Calculated properties

With r2SCAN+rVV10 + transition-state theory with a kT/h prefactor, we obtain for a Si dangling-bond trap with three C back-bonds near the nitridated SiO2/4H-SiC interface on the polar faces (0.7 Å into the 4H-SiC from interface 1, the Si face, (0001), of 4H-SiC against nitrided SiO2, total charge 0, reaction: Si-H + HCl → Si-Cl + H2) (remark: one path at one site in one model; the products have a lower arrangement; not checked against measurements) a log10 kr (s⁻¹, ZPE-corrected, T = 125 °C) of -1.0 and a log10 kr (s⁻¹, ZPE-corrected, T = 400 °C) of 4.9.

With harmonic transition-state theory on rev-vdW-DF2, we obtain for the reaction Ru(C6H6)(tmm)* → Ru(cyclo[CCHCHCHCHCH])(tmm)* + H* on Ru(0001) precovered with 10.1 O per nm² (1.59 nm² cell, tmm: trimethylenemethane) (remark: this method missed its lab check on clean surfaces' barriers; any barrier to entering the layer is left out; may be too fast, as any rise to the separated fragments isn't counted) a common logarithm of the reaction probability per surface collision from the gas phase at 300 °C, layer blocking not included of -2.7.

Calculations on a germanium substitutional on lanthanum in hexagonal La2O3 (space group P-3m1) (net spin 0 μB at charge -1 and 1 μB at charge -2) with HSE06 (remark: one charge is never the lowest (negative U)) yield a generalised configuration coordinate offset ΔQ between the -1 and -2 charge states of 7.74 amu^½ Å and a largest atomic displacement between the -1 and -2 charge states of 0.84 Å.

Calculations on the etch step (*O)3Si(OH) + HF(g) + NH3(g) → (*O)3SiF + H2O(g) + NH3(g) (HF replacing OH, with NH3 as the proton's relay) on amorphous SiO2 with 2.1 OSiMe3 and 2.1 OH per nm² (at the Si that starts bonded to O at 1.60, O at 1.61, O at 1.62 and O at 1.65 Å, whose 1.62 Å bond breaks, 1.45 nm² cell) with r2SCAN+rVV10 (remark: not checked against measurements; a proton is already shared or passed in the adsorbed state; one patch of a glass that a learned potential made; one site of one small amorphous model) yield a simultaneous adsorption energy of both reactant molecules (below zero when bound) of -1.56 eV.

With RPBE//rev-vdW-DF2, we obtain for the splitting of surface-bound CH2C(O)CHCCH into surface-bound CH2CCHCCH and O on the Al/Ir-terminated (110) face of IrAl already carrying 11.7 adsorbed aluminum atoms per square nanometer (1.02 nm² cell) a ΔEa,app (covered − clean), with gas-phase reference states of -1.13 eV.

With rev-vdW-DF2, we obtain for Pt(CH2CCH2) adsorbed on the Pt(111) surface a net atoms-in-molecules (AIM) charge of the adsorbate of 0.09 e, a Δφ on adsorption at 1.29 nm² per adsorbate of -0.74 eV and a highest harmonic wavenumber of the adsorbate of 3075 1/cm.

With PBEsol, we obtain for wurtzite AlN co-doped with Mg (16.7% of cation sites) and Si (16.7% of cation sites) ((0001) film at +2% biaxial strain, one quasi-random Al32Mg8Si8N48 cell, uniform polarization reversal through the layered hexagonal structure) (remark: not checked against measurements) a ferroelectric switching energy barrier of 263.4 meV per formula unit, an E_reversed − E_initial (dopants fixed in place) of 0.9 meV per formula unit and a Ps along c (ΔP/2) of 123.6 μC/cm2.

With r2SCAN, we obtain for an O atom (bonded to 1 In and 3 Zn; 3.97 Å from the defect) at an O vacancy holding one H (charge -1; as H on metal; the missing O was bonded to 3 In and 1 Ga; nearest metals Ga at 1.8 Å, In at 2.2 Å, In at 2.4 Å, In at 2.5 Å and Ga at 3.4 Å) in amorphous In-Ga-Zn oxide (In:Ga:Zn = 2:1:2) (remark: not checked against measurements; a learned potential made the glass; it may ionize in a larger cell; metals trap two of the electrons, and in HSE06 such forms are almost never as stable as charge +1; without the cell's charged background, about 0.2 eV higher per unit of positive charge; with the core hole its sign may differ) an initial-state O 1s core-level binding energy shift relative to the O average in the defect-free film of 0.00 eV and an initial-state O 1s core-level binding energy shift relative to the same atom in the defect-free structure of 0.01 eV.

With HSE06 on r2SCAN geometries, we obtain for an O atom (bonded to 3 In and 1 Zn; 2.69 Å from the defect) at interstitial H (charge -1; as H on metal; nearest metals Zn at 1.6 Å, In at 1.9 Å, Ga at 2.8 Å, In at 2.9 Å and Ga at 3.0 Å) in amorphous multicomponent oxide with In, Ga and Zn cations in a mole ratio of 4:1:1 (remark: such values missed their lab check; a learned potential made the glass; usually not the lowest form at this charge; includes a lasting rearrangement of the glass) an electric quadrupole coupling constant C_Q of the O-17 nucleus of 3.80 MHz.

With rev-vdW-DF2, we obtain for the band of the symmetric N-H stretch of weakly hydrogen-bonded NH2 bonded to Si (one mode per cell) at the reacting site after the step N-H* + Hf(NEtMe)4 → N-Hf(NEtMe)3* + HNEtMe on β-Si3N4(0001) (NH2: 6.0 nm⁻², NH: 6.0 nm⁻²) (1.5 nm² cell) (remark: not checked against measurements; the product may have lower forms) a per-cell infrared absorption intensity for light polarized normal to the surface of 6.0 km/mol.

With a mean-field microkinetic model on rev-vdW-DF2 (worse than guessing on published processes), we obtain for an ABC thermal ALD process for Ir on Ir(111) (A = Ir(C2H4)2(acac), B = O2, C = NH3) (doses: 10 Pa for 2 s then 100 Pa for 10 s then 100 Pa for 10 s, with 5 s purges, acac: acetylacetonate) (remark: this model missed its lab check; the model has no sink for the precursor's carbon, so any that stays limits growth; no growth of Ir, with solid C favoured; that may be false, as this functional puts deposition too far uphill; not yet steady) a net Ir gain per ALD cycle at a substrate temperature of 100 °C of 0.0090 atoms/nm².

With r2SCAN+rVV10, we obtain for a free-standing (112) film of 8 cation layers cut from tetragonal (P42/nmc) HfO2 (indexed on a 3.6 × 3.6 × 5.2 Å cell, with 3 × (O added as a peroxide) on each face per 36 Å² cell) (remark: not checked against measurements; it may have no barrier to the lower form; only metastable) a magnitude of the surface stress fxy (x along the 5.04 Å cell edge) of 0.01 N/m.

With RPBE//rev-vdW-DF2, we obtain for Al(iPr-amd)Cl2 on the Al-terminated Ni2Al3(10-11) surface (iPr-amd: N,N'-diisopropylacetamidinate) (remark: the same calculation in rev-vdW-DF2 missed its lab check; some starts fell apart, so it may be short-lived) an adsorption energy E_ads (negative = bound) of 0.53 eV and a formation energy referenced to solid Al and gas-phase CH4, NH3, HCl and H2 of 5.49 eV.

With r2SCAN, we obtain for an O atom (bonded to 1 In, 1 Ga and 2 Zn; 2.94 Å from the defect) at interstitial H (charge +1; as a hydroxyl; nearest metals In at 2.5 Å, Ga at 2.5 Å, In at 2.6 Å, In at 2.7 Å and Zn at 2.8 Å) in amorphous multicomponent oxide with In, Ga and Zn cations in a mole ratio of 3:1:2 (remark: such values missed their lab check; a learned potential made the glass) an electric quadrupole coupling constant C_Q of the O-17 nucleus of -2.98 MHz and a η (EFG) of 0.83.

With HSE06, we obtain for vanadium (V, which isn't a vacancy) on Ga's site in zinc-blende GaP (space group F-43m) (in its lowest form at each charge) (remark: not checked against measurements) a thermodynamic transition level ε(0/-1) relative to the valence band maximum at a hydrostatic volumetric strain of -1.5% of 1.635 eV, a thermodynamic transition level ε(0/-1) relative to the valence band maximum at a hydrostatic volumetric strain of +1.5% of 1.608 eV, a charge transition level ε(0/-1) relative to the VBM at -2% biaxial strain in the (001) plane, most favorable defect orientation of 1.533 eV, a charge transition level ε(0/-1) relative to the VBM at +2% biaxial strain in the (001) plane, most favorable defect orientation of 1.419 eV, a thermodynamic transition level (0/-1) relative to the valence band maximum, uniaxial stress along [110] giving -1% strain, energetically preferred orientation of 1.554 eV and a thermodynamic transition level (0/-1) relative to the valence band maximum, uniaxial stress along [110] giving +1% strain, energetically preferred orientation of 1.556 eV.

With rev-vdW-DF2, we obtain for an interstitial O atom in the subsurface layers of the Al/Ru-terminated RuAl(110) slab (1.3 O atoms/nm², most stable site 2.15 to 4.3 Å deep) a height of O relative to the top atomic plane of the clean surface of -4.16 Å, a nearest-neighbor O–Al distance of 1.82 Å, a nearest-neighbor O–Ru distance of 2.16 Å and an O Bader charge of -1.39 e.